Simulation summary

[HSE06 ΔSCF on r2SCAN geometries] amorphous indium-zinc oxide (1:1 In:Zn), O atom (of a hydroxyl; neighbours Zn at 2.04 Å (which has 4 O), Zn at 2.05 Å (4 O), In at 2.24 Å (6 O); H at 0.970 Å; 0.97 Å from the defect) at interstitial H (charge +1; as a hydroxyl; nearest metals Zn at 2.5 Å, Zn at 2.5 Å, In at 2.8 Å, In at 2.9 Å and In at 3.1 Å) (remark: a learned potential made the glass; without the cell's charged background, about 0.2 eV higher per unit of positive charge): O 1s chemical shift in binding energy, referenced to the average of all O sites in the defect-free film = 2.16 eV
[transition-state theory on ωB97M-V//r2SCAN+rVV10] amorphous SiO2 surface bearing 4.1 OH groups per nm², reaction O-H* + SiH4 → O-SiH3* + H2 (first ligand exchange), slab model with a 1.45 nm² lateral cell (remark: r2SCAN+rVV10 missed its lab check on barriers; one patch of a glass that a learned potential made): log10 of the surface reaction rate constant in s⁻¹, starting from the adsorbed state, at 300 °C = -3.7, log10 of the surface reaction rate constant in s⁻¹, starting from the adsorbed state, at 400 °C = -1.5
[r2SCAN+rVV10] AlN (wurtzite), Ca content 8.33% and Hf content 8.33% of cation sites, (0001) epitaxial film, -3% biaxial strain, alloy modeled by one Al40Ca4Hf4N48 SQS: effective coordination of Al atoms = 3.9, mean bond length of aluminum atoms = 1.876 Å, effective coordination of Ca atoms = 4.0, mean bond length of calcium atoms = 2.220 Å, effective coordination of Hf atoms = 4.1, mean bond length of hafnium atoms = 2.030 Å
[transition-state theory on r2SCAN+rVV10] NH2/NH-terminated amorphous Si3N4 (4.3 NH2/nm², 4.3 NH/nm²), reaction MoCl5 → MoCl5* (in which the surface's Si-N bond parts), lateral cell area 1.16 nm², under 10 Pa of gas (remark: this method missed its lab check on sticking probabilities; includes a surface proton's move; its edge-sharing tetrahedra may be unusually reactive; one patch of a glass that a learned potential made; the product can fall back, so it assumes a further step that takes 1 s; the slab has a lower form; with estimated vibrations): lg(r_net / s⁻¹) per site, competing pathways excluded, T = 150 °C = -9.4, lg(r_net / s⁻¹) per site, competing pathways excluded, T = 250 °C = -7.6, lg(r_net / s⁻¹) per site, competing pathways excluded, T = 350 °C = -6.4, lg(r_net / s⁻¹) per site, competing pathways excluded, T = 450 °C = -5.5
[harmonic transition-state theory on rev-vdW-DF2] cleavage of CH2CHCH2* into CH2CH* and CH2* on PtSi(011) terminated by Si (axis convention b < a < c) (remark: this method missed its lab check on barriers): log10(k_f/s⁻¹) at 200 °C = -7.3, log10(k_f/s⁻¹) at 300 °C = -3.5, log10(k_f/s⁻¹) at 400 °C = -0.8, log10 of the site-normalized backward rate constant in s⁻¹ at unit coverages, 300 °C = 2.0
[scalar-relativistic MP2] system of two uncharged O atoms in free space, lowest-lying state found, central collision (b = 0), energy in the centre-of-mass frame (remark: not checked against measurements): distance of closest approach at 1 eV = 0.924 Å, distance of closest approach at 3 eV = 0.896 Å, distance of closest approach at 10 eV = 0.828 Å, distance of closest approach at 1000 eV = 0.2492 Å, distance of closest approach at 3000 eV = 0.1376 Å
[rev-vdW-DF2] hcp Ru(0001) / one sheet of 2H-TaS2 / hcp Ru(0001) junction, listed bottom to top, matched 13:9:13 in surface cells, largest strain 1.3%, twist angles 14° then 14° between close-packed rows of neighbouring layers, using the sheet's zigzag rows (remark: the same calculation in r2SCAN missed its lab check; an idealized interface): work of adhesion (between the 2H-TaS2 and the upper Ru) = 1.89 J/m²
[ωB97M-V/SMD//B3LYP-D4 with no outer waters] the aqueous conversion of [VO(C2H3O2)(OH)2(H2O)] (distorted octahedral, singlet, ligand bound by 2 carboxyl O) to [VO2(C2H3O2)(H2O)] (trigonal bipyramidal, singlet, ligand bound by 2 carboxyl O), balanced by liquid water; ligand, in any protonation state: acetate (remark: not checked against measurements): ΔG° at 25 °C = 3.2 kJ mol⁻¹
[rev-vdW-DF2//r2SCAN+rVV10] HF adsorbate on the clean (110) face of rutile-structured SnO2, coverage 0.78 per nm², reacted: split into F (on Sn) and H (on O), 1 F-H bond opened (remark: not checked against measurements; depends on the slab's thickness): reactive adsorption energy from the gas (negative if exothermic) = -1.93 eV
[TASK] near-interfacial V_O in an amorphous Al2O3/InGa3Zn2O8 bilayer, both layers amorphous, layer: amorphous InGa3Zn2O8, distance from interface 1: 5.0 Å, bonded atoms: 2 Ga + 2 Zn (remark: one site in one model; a metastable level in HSE06; includes a wider rearrangement of the stack; the same calculation in HSE06 missed its lab check): +1/0 trap level above the valence band edge of amorphous InGa3Zn2O8 = 1.29 eV
[r2SCAN meta-GGA] Cu2O [Pn-3m, cubic], complex formed by a H interstitial defect and a H interstitial defect, charge 0, atom: O with 1 H at 0.98 Å and 2 Cu at 1.81 to 1.90 Å, 1.0 Å from the defect: ground-state Bader charge of O = -1.19 e, change in O Bader charge relative to the perfect crystal = -0.09 e
[rev-vdW-DF2] gaseous Ir(nbd)(C5H5), from the crystal with space group C2/c, 8 formula units per primitive cell, hypothetical packing copied from the Co analogue, an ordered model of a disordered crystal: dipole moment μ = 0.27 D, average iridium–carbon bond length = 2.201 Å
[rev-vdW-DF2//r2SCAN+rVV10] (110) NiF2 surface, reaction Ni(hfac)* + F* → Ni vacancy + NiF(hfac)(g) at a top Ni atom (originally bonded to 5 F), periodic surface cell, 1.20 nm² in area (remark: not checked against measurements): etch product desorption energy = 4.09 eV
[r2SCAN+rVV10] clean Ru(0001) surface, reaction Ru(chd)(CO)3 → C9H7O3Ru* + H* (by C-H scission; Ru(chd)(CO)3 = tricarbonyl(1,3-cyclohexadiene)ruthenium) at a full inhibitor layer of butanal (bound by butanal → C4H7O* + ½ H2; 3.8 per nm²), 1.57 nm² of surface per supercell (remark: the inhibitors move aside, over an unknown barrier): C–H distance between the reacting atoms in the transition state = 1.68 Å, H–Ru distance between the reacting atoms in the transition state = 2.13 Å, C–Ru distance between the reacting atoms in the transition state = 3.23 Å
[dielectric-dependent range-separated hybrid r2SCAN] C adatom on a freestanding h-BN monolayer: q at E_F = E_VBM + E_g/2 = 0.00 e, highest stable charge state = 1 e, most negative stable charge state = -2 e
[DD-RSH-CAM] Si-I, Mo interstitial defect (remark: a lower state may be missing; this method missed its lab check): maximum stable charge state = 1 e, lowest stable charge state = 0.00 e
[optB88-vdW//rev-vdW-DF2] the reaction SiCl2N(CH3)2* → N(CH3)2* + SiCl2* on Si-terminated IrSi(011) (axes b < a < c) (remark: not checked against measurements): energy change of the surface reaction, each species adsorbed on its own = 0.22 eV
[r2SCAN with HSE06 band edges] ordered Ge0.25Si0.75 [P-4m2, tetragonal], Pt-for-Si substitution, ordered alloy, 1c site with 4 Si nearest neighbors at an average distance of 2.36 Å (remark: this method missed its lab check): lowest stable charge state = -1 e
[TASK on r2SCAN geometries] F-43m SiGe host with bismuth incorporated at 1.56% of the silicon lattice positions (3.7×10²⁰ cm⁻³), atomically ordered alloy, neutral dopants on a regular lattice, r2SCAN cell of the dopant-free crystal, SOC off (remark: not checked against measurements): unfolded spectral weight at the Fermi level = 58 %, Bi character of the band at the Fermi surface = 9.8 %, Fermi-surface band character from the original atom on the dopant site, before substitution = 0.7 %
[transition-state theory on CCSD(T)//PBE0-D3(BJ)] gas-phase reaction Mg(NEtMe)2 → MgH(NEtMe) + MeN=CHMe (remark: not checked against measurements; the saddle lies below the separated products): log10 of the first-order rate coefficient at the high-pressure limit, in s⁻¹, at 200 °C = -0.3, log10 of the first-order rate coefficient at the high-pressure limit, in s⁻¹, at 300 °C = 2.1, log10 of the first-order rate coefficient at the high-pressure limit, in s⁻¹, at 400 °C = 3.9
[DFT-LDA] Y-doped wurtzite GaN with Y on 50% of cation sites, σ = 0, Ga24Y24N48 SQS (one configuration), homogeneous P reversal, wurtzite → h-BN-like → inverted wurtzite (remark: the same calculation in r2SCAN+rVV10 missed its lab check; real films switch at far lower fields): homogeneous-switching coercive field from the path's steepest slope, forward = 13.4 MV/cm, theoretical intrinsic coercivity from the steepest slope of the polarization-reversal path, backward = 13.5 MV/cm
[r2SCAN meta-GGA] beta-Ga2O3 [C2/m, monoclinic], Cu-for-Ga substitution, octahedral Ga site, neutral charge state with 2 unpaired electrons: on-site spring constant k_min of copper in the most compliant direction = 14.6 eV/Å², Cu self-force constant in the principal direction of intermediate stiffness = 19.3 eV/Å², on-site IFC of Cu (stiffest axis) = 19.9 eV/Å²
[PBE0-D3(BJ)//ωB97X-D3(BJ)] electron-impact dissociative attachment of NiO(OH) gas forming Ni(OH) and O⁻ (remark: not checked against measurements): thermochemical reaction threshold ΔE(0 K) = 2.48 eV
[r2SCAN meta-GGA] 3C-SiC (F-43m) containing 1.8×10²¹ cm⁻³ of substitutional Te_Si (3.7% of the Si sublattice), ordered array of charge-neutral dopants, undoped r2SCAN cell parameters, dopant point group -43m (remark: not checked against measurements; another form is close in energy, and other methods may prefer it): SOC-induced change in E_F − E_CBM (undoped host, rigid-band approximation, same electron concentration) = 0.000 eV
[HSE06 hybrid DFT] wz-AlN with Y on 25% of all cation sites, ordered into alternate cation layers along c, no external stress, supercell composition Al36Y12N48 (remark: the same calculation in r2SCAN+rVV10 missed its lab check): kt2 (electromechanical coupling) = 7.9 %
[transition-state theory on HSE06-D3(BJ) on r2SCAN+rVV10 geometries] one Ar atom on free-standing monolayer h-BN with a ten-atom hole (two fused rings) whose 8 rim atoms each carry one H, the relaxed defect's two sides differ, and one is called the upper (remark: not checked against measurements; rough, by a factor of ten or more; no tunnelling): log10(rate/s⁻¹) for single-pore barrier crossing from the gas (p = 1 bar, T = 25 °C) = 0.2, log10(rate/s⁻¹) for single-pore barrier crossing from the gas (p = 1 bar, T = 400 °C) = 3.7
[HSE06 on r2SCAN geometries] amorphous oxide with a metal composition of In:Ga:Zn = 4:1:1, O atom (neighbours Ga at 1.88 Å (which has 4 O), In at 2.10 Å (5 O), In at 2.11 Å (4 O); 2.62 Å from the defect) at an O vacancy (charge 0; the missing O was bonded to 4 In; nearest metals In at 1.7 Å, In at 1.9 Å, In at 2.4 Å, In at 2.7 Å and In at 3.5 Å) (remark: such values missed their lab check; a learned potential made the glass): nuclear quadrupole coupling constant C_Q of ¹⁷O = 2.64 MHz, electric field gradient asymmetry parameter = 0.24
[DFT (PBEsol)] orthorhombic Pca2_1 Hf0.5Zr0.5O2 with Al and Ga on 6.25% and 6.25% of the cation sites and compensating V_O on 3.12% of the O sites, stress-free, Hf14Zr14Al2Ga2O62 SQS supercell, one configuration (remark: not checked against measurements; the polar phase is strongly distorted): lattice constant a = 5.240 Å, lattice constant b = 5.006 Å, unit-cell edge c = 5.047 Å
[r2SCAN + one-dimensional multiphonon theory with HSE06 coupling] wurtzite GaN, complex formed by a vacant Ga site and a H interstitial defect, net spin moment: 1 μB for charge -1, 0 μB for charge -2 (remark: other routes probably dominate; depends on where the coupling is taken; such values missed their lab check badly, and real capture can be far faster): σ_n (direct multiphonon, 300 K, q = -1) = 2.3e-20 cm²
[transition-state theory with Eckart tunneling on PBE0-D3(BJ)//ωB97X-D3(BJ)] gas-phase ligand-exchange reaction GeH4 + AlCl3 → GeH3Cl + AlHCl2 (remark: not checked against measurements): log10 rate constant (cm3 molecule-1 s-1, 100 °C, high-P limit) = -22.6, log10 rate constant (cm3 molecule-1 s-1, 200 °C, high-P limit) = -20.4, log10 rate constant (cm3 molecule-1 s-1, 300 °C, high-P limit) = -19.0, log10 rate constant (cm3 molecule-1 s-1, 400 °C, high-P limit) = -18.0
[ωB97M-V//ωB97X-D3(BJ)] gas-phase dissociation Hf(tBu)(OMe)3⁺ → Hf(tBu)(OMe)2 + OCH3⁺ (rearranged) (remark: not checked against measurements): energy of dissociation at 0 K = 5.56 eV
[optB88-vdW//r2SCAN+rVV10] clean W(110) surface, reaction Mo(CO)6 → Mo(CO)5* + CO* at a full inhibitor layer of hexanethiol (bound by HexSH → C6H13S* + ½ H2; 6.1 per nm²), less one molecule per cell,, 1.48 nm² of surface per supercell (remark: not checked against measurements; a lower path may exist; the reference layer relaxed to a lower form; the top may be a constrained point on the way into the layer): transition-state energy relative to the separated reactants = 2.80 eV, increase in TS energy caused by the inhibitor, relative to the uninhibited surface, each at its best site = 7.30 eV